Computed values

[DFT-HSE06] A-Gd₂O₃ (101̄1), top layer a half layer of O, then Gd, from the bulk band edges: valence band maximum below the vacuum level = 6.71 eV
[DFT-HSE06] sinoite (N₂OSi₂), complex formed by a substitutional fluorine impurity at the oxygen site and an oxygen-on-nitrogen antisite: transition level ε(0/+2) measured from the VBM = 2.59 eV, transition level ε(0/+2) measured down from the CBM = 4.02 eV, transition level ε(-2/0) measured from the VBM = 5.35 eV, transition level ε(-2/0) measured down from the CBM = 1.26 eV
[r²SCAN with HSE06 band edges] orthorhombic yttrium magnesium indium sulfide YMgInS₄ [Imma], substitutional zirconium impurity at the yttrium site (remark: further charges may be stable): transition level ε(0/+1) measured from the VBM = 1.70 eV, transition level ε(0/+1) measured down from the CBM = 0.02 eV
[DFT-r2SCAN] monoclinic Bi₂Ge₂O₇ (110) [C2/m], top layer O, then O and Bi: E − E_VBM of occupied surface states = 0.10 eV, scalar surface stress ½ Tr f (positive if tensile) = 2.0 N/m
[r²SCAN with HSE06 band edges] Zn2Si2SbAs3 [C2], Tb on Zn's site (remark: 4f levels left out): transition level ε(0/+1) measured from the VBM = 1.16 eV, transition level ε(0/+1) measured down from the CBM = 0.22 eV, transition level ε(-1/0) measured from the VBM = 1.34 eV, transition level ε(-1/0) measured down from the CBM = 0.04 eV
[DFT-HSE06] Ba3Ge2B6O16 [P-1], (010) surface, ending in Ba over O, from the bulk band edges: conduction band minimum below the vacuum level = -0.25 eV
[DFT-r2SCAN] ZrAl3-type MgPd₃ (114), top layer MgPd₃, then MgPd₃: E_vac − EF = 4.59 eV
[DFT-r2SCAN] triclinic Ca₂Ge₂O₁₀TiZr (110) [P1̄], top layer O, then O, O, O and Ca₂ZrTiGe₂O₂: E − E_VBM of occupied surface states = 0.56 eV, scalar surface stress ½ Tr f (positive if tensile) = 1.9 N/m
[r²SCAN with HSE06 band edges] hexagonal CaOSZn [P6₃mc], substitutional fluorine impurity at the sulfur site, at the chemical potential limit most favorable to the defect (remark: further charges may be stable): ΔEf(q = +1) with the Fermi energy at the VBM = -0.43 eV, ΔEf(q = 0) with the Fermi energy at the VBM = 2.50 eV, ΔEf(q = -1) with the Fermi energy at the VBM = 4.56 eV
[DFT-r2SCAN] cubic Hf-Rh compound HfRh [Pm3̄m], isolated Ba impurity (remark: it replaces Hf; with a chemical potential of -0.45 eV for the replaced atom): heat of solution ΔH_sol from the pure element = 2.08 eV
[DFT-HSE06] γ-GeMg₂O₄, substitutional antimony impurity at the germanium site: transition level ε(0/+1) measured from the VBM = 3.85 eV, transition level ε(0/+1) measured down from the CBM = 1.37 eV, transition level ε(-1/0) measured from the VBM = 4.59 eV, transition level ε(-1/0) measured down from the CBM = 0.63 eV
[DFT-r2SCAN] orthorhombic manganese boride Mn₃B₄ (011) [Immm], top layer a half layer of Mn, then Mn and B: perpendicular relaxation of the outermost manganese atoms away from the slab's central plane = -0.15 Å
[r²SCAN with HSE06 band edges] orthorhombic thorium sulfide Th₂S₅ [Pbcn], substitutional phosphorus impurity at the sulfur site, 8d site (0.1, 0.4, 0.15), growth conditions most favorable to the defect: formation energy with the Fermi level at midgap = 1.60 eV
[DFT-HSE06] monoclinic lithium yttrium bromide LiYBr₄ [P2/m]: theoretical monolayer energy gap = 4.44 eV
[DFT-HSE06] rhombohedral strontium zirconium oxide Sr₂Zr₇O₁₆ [R3̄], substitutional chlorine impurity at the oxygen site, 18f lattice site located at 0.01, 0.28, 0.96 (remark: further charges may be stable): transition level ε(-1/+1) measured from the VBM = 4.54 eV, transition level ε(-1/+1) measured down from the CBM = 1.13 eV
[r²SCAN+rVV10] Al2SbAs [I-42d], neutral Sb vacancy, Sb-rich: energy of formation = 4.14 eV
[DFT-r2SCAN] Si₀.₆₃₃Ir₀.₃₆₇C [F4̄3m], random substitutional alloy: mixing enthalpy = 250.6 meV per atom, solid-solution interaction parameter W = 2.158 eV per shared site, mass per unit volume = 7.48 g/cm3, excess volume over the linear Vegard interpolation between end members = 1.4 %
[r²SCAN with HSE06 band edges] Zn4Se3S [P-43m], interstitial H, in the growth that favours it most: ΔEf(q = +1) with the Fermi energy at the VBM = 0.54 eV, ΔEf(q = -1) with the Fermi energy at the VBM = 4.15 eV
[r²SCAN+rVV10] hexagonal Ba-Rh compound Ba₂Rh [P6₃mc]: monolayer strain on release from the crystal = -0.3 %, bulk layer spacing d = 7.05 Å, shortest distance between atoms in adjacent layers = 4.67 Å
[DFT-r2SCAN] rhombohedral BH₆Li₂N (022̄1) [R3̄], top layer H, then 2 H: perpendicular relaxation of the outermost hydrogen atoms away from the slab's central plane = 0.04 Å
[r²SCAN with HSE06 band edges] triclinic bismuth tantalum oxide Bi₇Ta₃O₁₈ [P1], substitutional tin impurity at the bismuth site, 1a site (0.9, 0.7, 0.41), most favorable growth conditions for the defect: formation energy with the Fermi level at midgap = 1.55 eV
[DFT-HSE06] LaYTe3 [Cmcm], F on Te's site, site 8f at 0 0.35 0.56: transition level ε(0/+1) measured from the VBM = 0.55 eV, transition level ε(0/+1) measured down from the CBM = 0.02 eV
[DFT-r2SCAN] Na2CdCl4 [Pbam], (010) surface, ending in Na over Cl and, on the other side, ending in Cl over Cd: average surface energy of the two slab faces = 0.25 J/m2, E − E_VBM of occupied surface states = 0.37 eV, isotropic part of the mean tensile surface stress = 0.2 N/m
[r²SCAN+rVV10 with HSE06 band edges] orthorhombic As₃Ga₅Se₃ [Pmm2], substitutional fluorine impurity at the selenium site, Wyckoff position 1b at (0, 0.5, 0.76), most favourable chemical potential limit for the defect: ΔEf(q = +1) with the Fermi energy at the VBM = 0.18 eV, ΔEf(q = -1) with the Fermi energy at the VBM = 2.39 eV, ΔEf(q = -2) with the Fermi energy at the VBM = 4.53 eV, ΔEf(q = -3) with the Fermi energy at the VBM = 6.17 eV